According to DFT (PBEsol), As at the N position (As<sub>N</sub>) in δ′-niobium nitride (1 in every 18 substituted) has a substitution energy E<sub>sub</sub> of 5.59 eV.
At the DFT (PBEsol) level, a HC<sub>2</sub>N<sub>3</sub>(110) slab [Cmc2<sub>1</sub>] (11.6 Å thick film) shows a surface energy of 0.40 J m-2.
At the DFT (r2SCAN) level, Au at the Be position (Au<sub>Be</sub>) in orthorhombic beryllium silicon nitride [Pna2<sub>1</sub>] (1 in every 8 substituted) shows a cell spin magnetic moment of 1 μB and a largest local spin magnetic moment μ<sub>spin</sub> of 0.340 μB.
According to DFT (PBEsol), RbKScSbTe4 [P2/m] has a G<sub>Hill</sub> of 17.93 GPa, a Young's modulus (Voigt–Reuss–Hill average) of 45.05 GPa, a highest zone-center phonon frequency of the computed cell of 206.1 1/cm, a K<sub>2</sub>ScSbTe<sub>4</sub>–Rb<sub>2</sub>ScSbTe<sub>4</sub> mixing energy (P2/m endmembers as reference) of 4.391 meV atom⁻¹, a Poisson's ratio from the Hill-averaged bulk and shear moduli of 0.256 and an aggregate compressional wave velocity V<sub>P</sub> of 3.345 km s⁻¹.
At the DFT (r2SCAN) level, a neutral C interstitial (C<sub>i</sub>) in Pt<sub>4</sub>Sr<sub>3</sub>Zn<sub>4</sub> [I-42m] (33-site supercell) shows a largest host-atom relaxation distance of 0.285 angstrom.
At the r2SCAN+rVV10 level, I<sub>6</sub>Na<sub>2</sub>Tc [R-3] shows a unit-cell edge length a of 7.500 angstrom, a lattice parameter c of 18.83 angstrom, a density of 4.915 g cm⁻³, a mean nearest-neighbour (NN) spacing of 2.810 angstrom and an average interlayer spacing of 6.278 angstrom.
At the WC level, a LiORb(010) slab [Pnma] (8.7 Å thick film) (remark: doubtful: it includes the strain energy of another functional's geometry) shows a surface energy of 0.71 J m-2.
According to vdW-DF3-opt1, HfIrRhSn [I-4m2] has an E<sub>form</sub> of -0.74 eV/atom.
According to DFT (PBEsol), C<sub>6</sub>NbZr<sub>5</sub> [C2/m] has a density of states within about 0.4 eV of the Fermi energy of 0.223 states/eV per atom.
According to DFT (PBEsol), a PuRu(110) slab [Pm-3m] (7.0 Å thick film) (remark: doubtful) has a density of states within about 0.2 eV of the Fermi energy of 2.918 states/eV per atom, a spin polarization ratio near the Fermi energy of 74.41 % and a largest local spin magnetic moment μ<sub>spin</sub> of 5.118 μB.
At the BEEF-vdW level, a (10-10) film of CoNiGe (about 11 Å thick (on the ordered crystal's own axes), with Pt for the outermost Co) shows a density of states within about 0.2 eV of the Fermi energy of 0.863 states/eV per atom, a spin polarization ratio near the Fermi energy of -12.59 % and a largest local spin magnetic moment μ<sub>spin</sub> of 0.648 μB.
According to r2SCAN+SOC, Sb at the Te position (Sb<sub>Te</sub>) (site 3 of 5) in triclinic iridium ditelluride (1 in every 30 substituted) has a density of states within about 0.4 eV of the Fermi energy of 0.397 states/eV per atom.
At the r2SCAN+rVV10 level, a neutral Te-site vacancy (V<sub>Te</sub>) (site 3 of 4) in Ge<sub>3</sub>Se<sub>2</sub>Sn<sub>3</sub>Te<sub>4</sub> [P1] (24-site supercell) shows an average outward displacement of the defect's nearest neighbors of -0.120 angstrom and a largest host-atom relaxation distance of 0.827 angstrom.
At the WC level, PtAg4 [I4/m] (remark: doubtful: it includes the strain energy of another functional's geometry) shows an E<sub>form</sub> of 0.01 eV/atom.
According to PET-OMAD-S (machine-learned potential), Hf<sub>2</sub>N<sub>4</sub>Sc<sub>3</sub> [C2/m] has an average volume per atom of 12.5 Å^3/atom.
According to DFT (PBEsol), a (100) film of AgIn (~13 Å thick, indexed on the ordered crystal's axes) has a density of states within about 0.2 eV of the Fermi energy of 0.354 states/eV per atom.
At the DFT (r2SCAN) level, Al2NP [Cm] shows an electron effective mass of 0.41 m₀.
According to DFT (PBEsol), a GeMo<sub>3</sub>Si<sub>5</sub>(010) slab [Imm2] (19.3 Å thick film) has a vacuum work function of 4.81 eV.
According to hybrid DFT (HSE06), Pt at the Sn position (Pt<sub>Sn</sub>) in cobalt distannide [I4/mcm] (1 in every 16 substituted) (remark: doubtful: this method may have relaxed the cell to another structure than the given one) has a density of states within about 0.4 eV of the Fermi energy of 0.370 states/eV per atom.
At the vdW-DF3-opt2 level, Ca<sub>10</sub>N<sub>4</sub>SSe<sub>3</sub> [P1] (remark: doubtful) shows an orientationally averaged effective hole mass (harmonic average) of 0.607 m₀.
At the DFT (r2SCAN) level, Zr6IrTe2 [P-62m] shows an average volume per atom of 21.8 Å^3/atom.
According to DFT (r2SCAN), Na substituting for Sn in rutile SnO2 [P42/mnm] (6.25% Na) (remark: doubtful) has a calculated largest gap near E<sub>F</sub> of 1.512 eV. Experiment gives undoped SnO2 (tetragonal, P42/mnm) a band gap of 3.6 eV.
At the DFT (PBEsol) level, a (10-10) film of B<sub>6</sub>Nb<sub>2</sub>Y (thickness ≈ 14 Å, indexed as {11-20} in the underlying hexagonal cell) shows a vacuum work function of 5.04 eV.
At the DFT (PBEsol) level, a neutral Pt vacancy in Sc3Ru2Pt [P-3m1] (36-atom cell, from the pure elements) shows a defect formation energy of 3.48 eV.